| crystal | symmetry | case | method | remark | result |
|---|---|---|---|---|---|
| the reaction NbCp(CO)4(g) + 2 SiH4(g) → NbSi2(s) + 5/3 CH3CCH(g) + 4 CO(g) + 19/6 H2(g) | - | - | r2SCAN+rVV10//rev-vdW-DF2 | this method missed its lab check, putting depositions too far uphill | ZPE-uncorrected reaction energy (electronic energies only) 4.34 eV; free energy change of the reaction at 200 °C, 1 bar of each gas 0.17 eV; free energy change of the reaction at 300 °C, 1 bar of each gas -0.64 eV; free energy change of the reaction at 400 °C, 1 bar of each gas -1.45 eV |
| diamond cubic Si | Fd-3m | interstitial Ta, charge 0, spin 1/2, about C3v symmetry, nucleus: Ta with 10 Si at 2.45 to 2.81 Å, part of the defect and with the most spin | HSE06 | transition-metal guests' couplings missed their lab check; sensitive to the k-mesh; rough, as it's sensitive to the k-mesh; the orbital term is left out, and may be large; the isotropic part lacks core polarization; in a test radical the isotropic part was over 25% off the all-electron value | dipolar hyperfine coupling constant of ¹⁸¹Ta (T in A∥ = a_iso + 2T) 17.8 MHz |
| Yb-doped wurtzite GaN with Yb on 4.17% of cation sites | - | zero external stress, random alloy modelled by one Ga₄₆Yb₂N₄₈ SQS, no domain walls | HSE06 | not checked against measurements | stiffness tensor element c11 348 GPa; stiffness tensor element c12 132 GPa; stiffness tensor element c13 103 GPa; stiffness tensor element c33 370 GPa; stiffness tensor element c44 95 GPa |
| amorphous indium gallium oxide with an atomic In:Ga ratio of 1:2 | - | Ga atom (bonded to 5 O at 1.87 to 2.11 Å), pristine, quenched model 1 | HSE06 on r2SCAN geometries | such values missed their lab check; a learned potential made the glass | ⁷¹Ga quadrupole coupling constant (C_Q) 14.2 MHz |
| perovskite SrTiO3 with 4 Ba for Sr in 8 formula units | - | one quasi-random cell, (001) film at +2% biaxial strain, space group Ama2 | r2SCAN+rVV10 | not checked against measurements; for one orientation of the dopants | greatest distance of any O atom from its ideal site 0.09 angstrom |
| gas-phase ion-pair formation e⁻ + InMe(NH3) → In(NH3)⁺ + CH3⁻ + e⁻ | - | - | ωB97M-V//ωB97X-D3(BJ) | not checked against measurements | minimum energy thermochemically required for the reaction at 0 K 7.16 eV |
| clean Pt(111) surface | - | reaction BuSH → SBu* + H* (by S-H scission; BuSH = butanethiol), 1.07 nm² supercell | r2SCAN+rVV10 | its electronic state is in doubt | Bader atomic charge of the Pt atom taking part in the reaction, at the transition state 0.04 e; Bader atomic charge of the S atom taking part in the reaction, at the transition state -0.03 e; Bader atomic charge of the H atom taking part in the reaction, at the transition state 0.10 e |
| Mn-doped wurtzite ZnO with Mn on 8.33% of cation sites | - | zero stress, one Zn₄₄Mn₄O₄₈ special quasirandom structure (SQS) | LDA | the same calculation in HSE06 missed its lab check | computed band-gap energy (counting any defect levels) 0.00 eV |
| amorphous Al2O3 with 7.2 OH per nm² | - | reaction O-H* + Ru(EtCp)2 → O-Ru(EtCp)* + EtCpH (Ru(EtCp)2 = bis(ethylcyclopentadienyl)ruthenium) at a full inhibitor layer of acetylacetone (enol) (bound by Hacac + OH* → C5H7O2* + H2O; 3.6 per nm²), less one molecule per cell,, 1.11 nm² cell | optB88-vdW//r2SCAN+rVV10 | not checked against measurements; one patch of a glass that a learned potential made; the slab has a lower form | energy of the adsorbed products relative to the separated reactants 1.42 eV |
| monoclinic hafnium(IV) oxide | No. 14 | interstitial Ta atom, charge +2, spin 1/2, about C1 symmetry, nucleus: Hf with 7 O at 2.11 to 2.24 Å and 1 Ta at 2.76 Å, 2.76 Å from the atom with the most spin | HSE06 | hardly checked against measurements for such a metal; the isotropic part lacks core polarization | Hf-177 isotropic HFCC 48.0 MHz; axial hyperfine constant b of hafnium-177 with A∥ = a + 2b 9.72 MHz |
| process e⁻ + Mo(CO)₂(N₂) → Mo(CO)₂⁻ + N₂ (DEA, gas phase) | - | - | ωB97M-V//ωB97X-D3(BJ) | not checked against measurements | minimum energy thermochemically required for the reaction at 0 K 0.04 eV |
| reaction Ir(acac)(CO)2(g) → Ir(s) + 3/2 C2H2(g) + 4 CO(g) + 2 H2(g) | - | acac: acetylacetonate | CCSD(T) with measured sublimation enthalpies | - | ΔH_rxn(298 K) 5.97 eV |
| InGaZnO₄ with an amorphous structure | - | O vacancy (charge +1; the missing O was bonded to 2 In and 1 Ga; nearest metals In at 2.1 Å, In at 2.2 Å, Ga at 3.0 Å, In at 3.2 Å and Ga at 3.5 Å) | LAK on r2SCAN geometries | not checked against measurements; a learned potential made the glass; it may ionize in a larger cell; this form is never the stable one in HSE06 | standard deviation of the full EPR spectrum due to In, Ga and H hyperfine splittings 491.1 mT; standard deviation of the full EPR spectrum due to In, Ga and H hyperfine splittings excluding the largest-contributing nucleus 46.4 mT; spin participation number divided by the number of atoms in the cell (N ≈ 170) 0.039 |
| amorphous In-Ga-Zn oxide (In:Ga:Zn = 2:1:1) | - | O atom (neighbours In at 2.05 Å (which has 4 O), Zn at 2.10 Å (5 O), In at 2.24 Å (6 O), In at 2.29 Å (6 O)), defect-free, quenched sample 3 | r²SCAN | not checked against measurements; a learned potential made the glass | initial-state O 1s core-level binding energy shift relative to the O average in the defect-free film -0.03 eV |
| regular Si-Si bond with added 2 F near the interface of SiO2 on Si(001) (model 3) | - | in the silicon, 1.6 Å away from interface 1 | HISS | one site in one model; not checked against measurements | defect passivation energy with chemical potentials set by F₂ molecules (Fermi energy at Si midgap, negative if exothermic) -8.13 eV; passivation reaction energy (negative if exothermic) from 2 HF, releasing H2 (Fermi level at mid-gap of Si) -2.05 eV |
| gas-phase reaction GeMe3(OiPr) → GeMe3(OH) + propene | - | - | transition-state theory on CCSD(T)//PBE0-D3(BJ) | not checked against measurements | log10(k∞/s⁻¹) at 200 °C -15.5; log10(k∞/s⁻¹) at 300 °C -10.4; log10(k∞/s⁻¹) at 400 °C -6.8 |